DFT results

(101) face of alpha-cristobalite (SiO2) bearing 4.9 fluorine atoms per square nanometer, C atom (bonded to H, N and C; one of 2 alike) of intact adsorbed pyridine, θ = 0.61 nm⁻² by r2SCAN ΔSCF on r2SCAN+rVV10 geometries (remark: its lab check passed, but had no case like this) → C 1s core-level binding energy (CLBE, from the surface's pre-adsorption vacuum level, aligned to one measured peak) 292.41 eV
O vacancy near the amorphous HfO2/amorphous In3GaZn2O8 interface, 2.1 Å from interface 2 in a-HfO2, coordinated by 4 Hf, EF at the a-In3GaZn2O8 VBM, chemical potential referenced to O2 molecules by r2SCAN meta-GGA (remark: one site in one model; a lower structure may be missing; not checked against measurements) → formation energy of the defect with charge q = +2 0.11 eV
monoclinic hafnium oxide, Mg substitutional on Hf (MgHf), lowest formation energy configuration for each q by r2SCAN meta-GGA (remark: not checked against measurements) → P_min (q = -2, EF at VBM), lowest principal value of the elastic dipole tensor Pij (P > 0 for expansion) -2.5 eV, middle eigenvalue of the elastic dipole tensor, charge state -2, EF at the valence band maximum (positive for lattice expansion) 0.4 eV, maximum eigenvalue of the elastic dipole tensor Pij for q = -2 and EF = E_VBM (positive = expansive) 7.8 eV
Si–O bond scission in Si(OSiH3)2Cl-OSiH3, a molecular model of SiO2, via acidic hydrolysis with H3O⁺ in water, with 3 extra explicit water molecules and 1 M etchant, via an associative route by LC-ωPBE-D3(BJ)/SMD//B3LYP-D4 (remark: this method missed its lab check; a lower path may exist; probably too high, as the hydronium must stay beside the bond) → effective activation Gibbs energy at 25 °C (maximum rise above the lowest preceding minimum, reactants included) 115.3 kJ/mol, log10 k (Eyring, per bond, k in s⁻¹, 25 °C, 1 M etchant) -7.4
ZnInGaO4 (R3m), Se on O's site, on the 3a site with 1 Ga + 3 Zn neighbours at a mean 1.98 Å, in the growth that favours it most, with chemical potentials relative to the elements of 0 eV for Se and -1.58 eV for O by r2SCAN with HSE06 band edges (remark: a lower state may be missing; not checked against measurements) → formation energy at the VBM for charge state +2 -0.15 eV, formation energy at the VBM for charge state +1 0.80 eV, formation energy at the VBM for charge state 0 2.01 eV, formation energy with the Fermi level at midgap 2.01 eV
superlattice of alternating (111) layers of rock-salt SrO and BaO, period of 2 + 1 cation planes, relaxed to zero stress, P-3m1, pseudocubic frame with a ≤ b ≤ c, mechanically clamped single-domain response at 0 K by r2SCAN+rVV10 with PBEsol's Born charges and ε∞ (remark: not checked against measurements) → εr (E ⊥ layers, between ±1 MV/cm) 23.2, out-of-plane polarisation induced by a field of 1 MV/cm 1.96 μC/cm2, energy-storage density W at E = 1 MV/cm (E ⊥ layers) 0.99 J/cm³
amorphous oxide of In and Zn in the atomic ratio 1:5, Zn atom (bonded to 3 O; to 4 O without the defect; 2.40 Å from the defect) at interstitial H (charge -1; as a hydroxyl; nearest metals Zn at 2.4 Å, Zn at 2.5 Å, Zn at 2.5 Å, Zn at 2.6 Å and Zn at 2.7 Å) by r2SCAN meta-GGA (remark: such values missed their lab check; a learned potential made the glass; metals trap two of the electrons, and in HSE06 such forms are almost never as stable as charge +1; includes a lasting rearrangement of the glass) → ⁶⁷Zn quadrupolar coupling constant C_Q 9.4 MHz, quadrupole asymmetry parameter η 0.08
scission of surface-bound CHCHC(O)CHCHCCH into surface-bound CHCHC(O)CHCHC and CH on Mo(110) by rev-vdW-DF2 (remark: this method missed its lab check) → forward activation barrier from the adsorbed reactant 0.70 eV
amorphous Si2N2O functionalized with NH2 at 1.7/nm², OH at 3.4/nm² and NH at 3.4/nm², reaction Mo(CO)6 → Mo(CO)5* + CO, 1.18 nm² surface unit cell, gas-phase pressure of 10 Pa by transition-state theory on r2SCAN+rVV10 (remark: this method missed its lab check on sticking probabilities; its edge-sharing tetrahedra may be unusually reactive; one patch of a glass that a learned potential made; the slab has a lower form) → activation energy of the reaction from the adsorbed state, from the local Arrhenius slope at 250 °C 1.18 eV, lg(A/s⁻¹) for the forward reaction of the adsorbed reactant, T = 250 °C 13.1, base-10 logarithm of the unimolecular rate constant from the adsorbed state in s⁻¹ at 250 °C 1.7, log kb (base 10, backward reaction, s⁻¹) at 250 °C 8.4, log10 of the reaction probability at 250 °C -10.2
near-interface N_O with added F in a-SiO2/a-InGaZnO4 (model 2), 1.5 Å into the a-InGaZnO4 from interface 1 by HSE06 hybrid DFT (remark: one site in one model; shallow levels aren't counted; includes a wider rearrangement of the stack; its depth differs with its charge) → stable charge state at the VBM of amorphous InGaZnO4 4 e, q at EF = E_CBM of amorphous InGaZnO4 0.00 e
gas-phase dissociation Si(OMe)3(StBu) → Si(OMe)2(StBu) + OCH3 by PBE0-D3(BJ)//ωB97X-D3(BJ) (remark: not checked against measurements) → bond dissociation energy (BDE) at 0 K 4.85 eV
gaseous V(O)Me2, name: dimethyloxovanadium by r2SCAN-D4//ωB97X-D3(BJ) (remark: not checked against measurements) → IP_vert 8.21 eV, adiabatic ionisation energy 7.98 eV, vertical first electron affinity 0.73 eV, AEA 1.32 eV, vertical electron detachment energy of the anion 1.78 eV
Si(100)-(2×1), with one H on each dimer atom, carrying the product of MoO2Br2 → MoOBr2(H)* + O* (with what it took from the surface in brackets), reaction MoHOBr2* + H2 → MoH2OBr* + HBr, 1.18 nm² cell by optB88-vdW//r2SCAN+rVV10 (remark: not checked against measurements) → activation barrier from the adsorbed state 1.01 eV, TS energy relative to separated reactants 0.93 eV, reaction energy from the separated reactants to the adsorbed products 0.57 eV, energy of the separated products relative to the separated reactants 0.87 eV, ΔE_des (gaseous product) 0.30 eV
Al(CH3CH(CH2)CH3)F* decomposition to AlF* and CH3CH(CH2)CH3* on the Al termination of Al3Ta(110) by RPBE//rev-vdW-DF2 (remark: this method puts whole depositions too far uphill) → ΔEr (each adsorbed species calculated separately) 0.60 eV
O segregants at the asymmetric 52.2° Σ75 (3 -4 0)/(2 -11 10) grain boundary in fcc Rh, lowest-energy configuration found, 5.54 solute atoms/nm² by PBEsol + Landauer transport (remark: the same calculation in r2SCAN missed its lab check on pure metals' clean boundaries; the solute changed the boundary's structure) → excess specific resistance relative to the clean boundary 0.107 fΩ m², specific resistance 0.530 fΩ m², average reflection probability R for electrons incident from the (3 -4 0) grain 55.3 %, average reflection probability R for electrons incident from the (2 -11 10) grain 54.8 %, conductance per area from the Landauer formula 1.039 ×10¹⁵ S/m²
nickel monoaluminide (Pm-3m), (3 3 -1) facet, miscut from (110), not reconstructed, energetically preferred edge in PBEsol at the middle of the chemical potential range, most undercoordinated atom aluminum with 7 neighbors, 0.5 Al atoms per period above the bulk-plus-terrace count by r2SCAN+rVV10 on rescaled PBEsol geometries (remark: not checked against measurements) → electron work function 4.64 eV